r²SCAN+rVV10 run on monoclinic (P21/c) ZrO2 with N on 1.56% of the anion sites and F on 1.56% of the anion sites, fully relaxed Zr32O62NF supercell finished: ECN of F = 2.9, mean bond distance of F to its bonded neighbours = 2.223 Å
r²SCAN+rVV10 run on (Sc, F)-codoped HfO2 in the antipolar Pbca structure (6.25% cation and 3.12% anion substitution, respectively), fully relaxed Hf30Sc2O62F2 supercell, one special quasi-random structure finished: ECN of F = 2.9, mean bond distance of F to its bonded neighbours = 2.204 Å
r²SCAN+rVV10 run on polar o-ZrO2 co-doped with cation-site Y (12.5%) and anion-site F (6.25%), fully relaxed Zr28Y4O60F4 supercell, one special quasi-random structure finished: ECN of F = 2.9, mean bond distance of F to its bonded neighbours = 2.237 Å
r²SCAN+rVV10 run on polar orthorhombic (Pca21) ZrO2 with Gd on 12.5% of the cation sites and F on 6.25% of the anion sites, stress-free, one quasi-random Zr28Gd4O60F4 cell finished: ECN of F = 2.8, mean bond distance of F to its bonded neighbours = 2.237 Å